DFT results

[r2SCAN+rVV10] Ta2AsSe2 (R3m): area-normalized exfoliation energy = 25.7 meV/Å^2
[r2SCAN+rVV10] gadolinium oxychloride (Pmmn): area-normalized exfoliation energy = 12.6 meV/Å^2
[r2SCAN+U+rVV10] Ca2FeO3Br (P4/nmm): area-normalized exfoliation energy = 18.1 meV/Å^2
[r2SCAN+D4] CdI2-type titanium ditelluride: area-normalized exfoliation energy = 17.7 meV/Å^2
[r2SCAN+rVV10] LaGeI (R-3m): area-normalized exfoliation energy = 13.2 meV/Å^2
[optB86b-vdW] ZrNbSe4 (P2/m): area-normalized exfoliation energy = 27.5 meV/Å^2
[r2SCAN+rVV10] Ga5Ge3Te4 (Pmn21): area-normalized exfoliation energy = 18.4 meV/Å^2, exfoliation energy without dispersion correction = 4.9 meV/Å^2
[optB86b-vdW] NbWSeS3 (Pm): area-normalized exfoliation energy = 28.2 meV/Å^2